crystal; space group; case; theory; remark; result
RhCo2Ni; Pmm2; -; r2SCAN+rVV10; doubtful: it includes the strain energy of another functional's geometry; formation energy 0.00 eV/atom
Ti2Pt3Se10; P-3m1, trigonal; -; PBE+D3(BJ); -; formation energy -0.65 eV/atom
In2SiF6; Fm-3m, cubic; -; SevenNet-0 (machine-learned potential); without LO-TO splitting; highest zone-center phonon 689 cm-1
Ba2BiTaO6; R-3, rhombohedral; +0.8% equibiaxial strain in (0001); DFT-PBEsol; doubtful; hole mass (harmonic mean over directions) 0.419 m_e